Calculated properties

Compound & Symmetry & Functional & Result \\
\hline
Ni$_{2}$Co$_{3}$O$_{8}$ & C2/m, no. 12 & r²SCAN & largest atomic moment 1.60 μB; magnetisation 0.00 T; size of the spin polarisation at Fermi level 0.00 %; lead of parallel spins over the best other order -5 meV per magnetic atom \\
In$_{8}$GeSi$_{7}$O$_{28}$ & Cm, no. 8 & r²SCANh & calculated band gap 4.47 eV \\